When a (11-20) slab of RbCrVCl6 (~9 Å thick) is calculated with SOGGA, the E_vac − E_CBM is 4.69 eV.

We ran HSE06 hybrid DFT on a (100) slab of GeTe (~12 Å thick) (remark: doubtful: this k-mesh is coarse for a metal) and found that its E_vac − E_CBM is 3.62 eV.

When a (100)-oriented surface of InSb2Se in P-1 (8.0 Å thin film) is calculated with BLYP, the E_vac − E_CBM is 4.04 eV.

When a (100)-oriented surface of Ag2AuVS4 in I-42m (13.8 Å thin film) is calculated with HSEsol+SOC (remark: doubtful: this k-mesh is coarse for a metal), the E_vac − E_CBM is 5.61 eV.

When a (100)-oriented surface of YCuOSe in P4/nmm (7.7 Å thin film) is calculated with DFT (PBEsol), the E_vac − E_CBM is 2.56 eV.

We ran vdW-DF-cx on a 2D form of ordered BiSbS1.5Te1.5 in P2/m (3-layer slab) and found that its E_vac − E_CBM is 5.01 eV.

Experimentally, In2O3 (Ia-3) has an electron affinity of 4.5 eV. We ran DFT-LDA on the (010) surface of In2O3 in Pbcn (5.5 Å film) and found that its E_vac − E_CBM is 6.05 eV.

When a (100)-oriented surface of ordered Sr0.8Ca0.2S in I4/mmm (4.2 Å thin film) is calculated with r²SCAN+rVV10, the E_vac − E_CBM is 1.71 eV.

When a (100)-oriented surface of PoGa2Se4 in I4/m (11.3 Å thin film) is calculated with TASK, the E_vac − E_CBM is 4.24 eV.

We ran HISS on a (100)-oriented surface of RbSb in P212121 (10.8 Å thin film) and found that its E_vac − E_CBM is 3.03 eV.

When a (110)-oriented surface of ordered Sr0.8Ca0.2O in I4/m (5.6 Å thin film) is calculated with HSE06 hybrid DFT, the E_vac − E_CBM is 1.05 eV.

When a (010)-oriented surface of ZnSiO3 in Pnc2 (10.8 Å thin film) is calculated with r²SCAN+D3(BJ)-ATM, the E_vac − E_CBM is 3.52 eV.